Simulation summary

WRu2Si in P4/mmm, (110) surface, 8.1 Å film by PBEsol -> theoretical band gap 0.0 eV
rhombohedral AuPdPt2Ba6 in R3, Cu dopant on a Pt site (Cu_Pt) (site 1 of 2), 1 in 6 by HSE06 -> density of states within about 0.4 eV of the Fermi level 0.531 states/eV per atom
tetragonal Pt7Hf in I4/mmm by PBEsol -> lowest optical phonon at the zone centre (negative if imaginary) 84.44 cm⁻¹
tetragonal ordered Ge0.2Si0.8 in I-4m2, C dopant on a Ge site (C_Ge), 1 in 10 by HISS -> theoretical widest gap near the Fermi level 1.286 eV, theoretical gap between filled and empty levels 1.286 eV; vs lab value: Ge0.2Si0.8 (alloy, amorphous): optical gap = 1.62 eV (film, hydrogenated (a-Si1-xGex:H), glow discharge)
rhombohedral La2AsTe in R-3m, (10-10) surface plane, 11.4 Å film by HSE12 -> work function 3.3 eV
monoclinic Al6P5Sb in C2, (100) surface plane, 11.8 Å film by PBEsol -> theoretical band gap 0.8 eV
monoclinic ordered In0.75Ga0.25Se in Cm, Pb dopant on an In site (Pb_In) (site 3 of 3), 1 in 12 by LDA (remark: doubtful) -> net spin moment of the cell 0.160 μB, largest spin moment on one atom 0.039 μB
tetragonal Au3Ca2Sr in P4/mmm, (101) surface plane, 10.3 Å film by rev-vdW-DF2 -> work function 3.2 eV
Sm3SbO3 in C2/m, (100) surface, 11.9 Å film by PBEsol -> surface energy 0.6 J/m2
monoclinic BiAuCaSe3 in P2_1/m, (010) surface plane, 6.0 Å film by HLE17 -> electron affinity 4.1 eV
trigonal Ti4HfS4Se6 in P3m1, Sb dopant on a Ti site (Sb_Ti) (site 2 of 4), 6.25% Sb by r2SCAN+D3(BJ) -> lattice constant a 3.558 Å, lattice constant c 29.69 Å, mean distance from the doped site to its 6 nearest neighbours 2.660 Å, change in volume per atom 1.524 %
cubic Cu7Ge in Fm-3m, neutral vacant Cu site (Va_Cu) (next to 12 Cu), 32-atom cell, Ge-rich by PET-MAD-S 1.6 (machine-learned potential) -> formation energy 0.9 eV